Calculated properties

Within DFT (PBEsol), LaSO (Cmce) is found to have a formation energy of -2.73 eV/atom.
WRh2 (Cmcm) was studied in SevenNet-0 (machine-learned potential), where its formation energy equals -0.34 eV/atom.
Fe$_{3}$AlSiGe (P4/mmm) (1 + 1 superlattice) was studied in DFT (r2SCAN), where its formation energy equals -0.08 eV/atom.
Within PET-OMAD-S (machine-learned potential), CaCuSb (F-43m) is found to have a formation energy of -0.64 eV/atom.
Within DFT (PBEsol), L12 TiPt$_{3}$ is found to have a formation energy of -0.88 eV/atom.
Within DFT-LDA, AgIn$_{3}$As$_{2}$Se$_{2}$ (P-4m2) (remark: doubtful: it includes the strain energy of another functional's geometry) is found to have a formation energy of -0.26 eV/atom.
Ca$_{2}$Eu$_{2}$As$_{2}$O (I4/mmm) (1 + 1 superlattice) was studied in SevenNet-0 (machine-learned potential), where its formation energy equals -1.76 eV/atom.
Within RPA@r2SCAN, Co$_{2}$AlSi$_{2}$ (P-3m1) is found to have a formation energy of -0.38 eV/atom.
Ti2TaNb (Pmm2) (1 + 1 superlattice) was studied in DFT-LDA (remark: doubtful: it includes the strain energy of another functional's geometry), where its formation energy equals 0.06 eV/atom.
ordered Fe$_{2}$NiAl$_{0.5}$Ga$_{0.5}$ (P-4m2) (1 + 1 superlattice) was studied in DFT-LDA (remark: doubtful: it includes the strain energy of another functional's geometry), where its formation energy equals -0.21 eV/atom.
PbSiGe$_{6}$C$_{2}$ (Imm2) (1 + 1 superlattice) was studied in DFT (r2SCAN), where its formation energy equals 0.48 eV/atom.
NiIr$_{2}$Si$_{2}$ (P-3m1) was studied in r2SCAN+rVV10, where its formation energy equals -0.57 eV/atom.
Within DFT (r2SCAN), La$_{2}$Ir$_{2}$Zn (Immm) is found to have a formation energy of -0.75 eV/atom.
Ru2BC (P-6m2) (2 + 2 superlattice) was studied in MS-PBEl, where its formation energy equals 0.14 eV/atom.
Within TPSS, K2AlInSb2 (P2/m) (2 + 2 superlattice) (remark: doubtful: it includes the strain energy of another functional's geometry) is found to have a formation energy of -0.31 eV/atom.
Within hybrid DFT (HSE06), ordered In$_{0.5}$Ga$_{0.5}$P$_{0.5}$As$_{0.25}$Sb$_{0.25}$ (C2) (1 + 1 superlattice) is found to have a formation energy of -0.33 eV/atom.
BaSrMg6Ag4 (Pmmm) (1 + 1 superlattice) was studied in WC (remark: doubtful: it includes the strain energy of another functional's geometry), where its formation energy equals -0.21 eV/atom.
Within DFT (PBEsol), ordered Mg$_{0.5}$Zn$_{0.5}$Pd$_{3}$Cu$_{2}$ (P-3m1) (2 + 2 superlattice) is found to have a formation energy of -0.34 eV/atom.
Mg$_{2}$YGe$_{2}$ (I4/mmm) was studied in DFT (r2SCAN), where its formation energy equals -0.51 eV/atom.
Within RPA@r2SCAN, WMoAs2Br2 (P3m1) is found to have a formation energy of -0.18 eV/atom.
Within hybrid DFT (HSE06), ReSTe (F-43m) (remark: doubtful: it includes the strain energy of another functional's geometry) is found to have a formation energy of -0.46 eV/atom.
MgAlGaSe4 (P2) (2 + 2 superlattice) was studied in DFT (r2SCAN), where its formation energy equals -1.03 eV/atom.
Fe2C (Pnnm) was studied in DFT (r2SCAN) (remark: doubtful: it includes the strain energy of another functional's geometry), where its formation energy equals 0.19 eV/atom. As measured, Fe2C (phase not stated) has a formation enthalpy of 20.6 kJ/mol (298 K).
Cs5KAs2 (P-6m2) was studied in DFT (PBEsol), where its formation energy equals -0.30 eV/atom.